First-principles data

compound & case & method & remark & shortest Ni-O distance from the solute [Å] & shortest Ni-Si distance from the solute [Å] & shortest Ni-Ti distance from the solute [Å] & Bader charge of the Ni solute [e] & Voronoi volume of the Ni solute [Å³] \\
\hline
Ni occupying an interfacial Si site in the coherent C54 TiSi2(001)/O-terminated α-quartz SiO2(0001) heterostructure & most stable site, one solute atom per 0.59 nm², matched at 1:1 surface cells, rotated by 0.1°, SiO2 strained by -2.9% and -3.4%, with a the shortest axis and c the longest & DFT-r2SCAN & an idealized interface, with no sites tried inside the SiO2 & 1.86 & 2.16 & 2.53 & -0.20 & 13.5 \\